Formula & Symmetry & Case & Method & Remark & Result \\
\hline
MgHgZnS$_3$ & Cm, no. 8 & - & PBEsol & - & hole mass (harmonic mean over directions) 0.385 m_e; shear modulus (Hill average) 21.03 GPa; Young's modulus (Hill average) 56.89 GPa; Poisson's ratio (Hill average) 0.353; longitudinal speed of sound in a polycrystal 4.380 km/s \\
CsKRb$_2$Mg$_4$As$_4$ & I4mm, no. 107 & - & vdW-DF2 & - & formation energy -0.75 eV/atom \\
Co7Ga & Fm-3m & - & r2SCAN+rVV10 & - & formation energy -0.02 eV/atom \\
molybdenum mononitride (MoN) & P6$_3$/mmc, no. 194 & - & HSE06 & without LO-TO splitting & highest zone-center phonon frequency 641 cm-1 \\
PbSi$_4$C$_5$ & I$\bar{4}$m2, no. 119 & - & mBEEF & - & formation energy 0.12 eV/atom \\
TiWSi & I4mm, no. 107 & - & MS0 & - & volume 14.8 Å³/atom \\
TiRhCuGa & F$\bar{4}$3m, no. 216 & +2.4% equibiaxial strain in (111), other strain components zero & r2SCAN & - & lowest optical phonon at the zone centre (negative if imaginary) 87.40 cm⁻¹ \\
Ta$_3$NbW$_2$Zn$_2$ & I4mm, no. 107 & - & PET-OMat-S (machine-learned potential) & - & bulk modulus 186 GPa \\
L12 Pt$_3$Cd & - & -0.8% (001) biaxial strain & r2SCAN & - & density of states within about 0.2 eV of the Fermi level 0.877 states/eV per atom; mean Fermi velocity 4.525 10⁵ m/s; energy relative to the unstrained cell 1.213 meV/atom; mean in-plane stress, positive in tension -1.574 GPa \\
Y2IrRh & Fm-3m & - & LDA & doubtful: it includes the strain energy of another functional's geometry & formation energy -0.81 eV/atom \\
Mg$_2$Sc$_3$Ag & P4/mmm, no. 123 & - & PBEsol & - & bulk modulus 60 GPa \\
Ga5AlP4As2 & P3m1 & -2% uniaxial strain along [11-20] & r2SCAN & - & energy relative to the unstrained cell 3.542 meV/atom; uniaxial stress, positive in tension -2.689 GPa \\
Y$_5$GaN$_6$ & P2/m, no. 10 & in the Sc$_5$GaN$_6$ lattice & HSE06 & - & mean distance to the nearest neighbour 2.196 Å; mean distance from the Y site to its 6 nearest neighbours 2.242 Å \\
PbSnSe$_2$ & P4/mmm, no. 123 & +1.6% equibiaxial strain in (001), other strain components zero & PBEsol & - & energy relative to the unstrained cell 6.152 meV/atom; mean in-plane stress, positive in tension 2.183 GPa \\
Be$_2$PbS$_3$ & P$\bar{3}$m1, no. 164 & - & LDA & - & density of states within about 0.2 eV of the Fermi level 0.099 states/eV per atom \\
Al$_7$GaC$_2$O$_8$ & Cm, no. 8 & - & PBEsol & - & transverse speed of sound in a polycrystal 4.628 km/s; elastic Debye temperature 659.5 K \\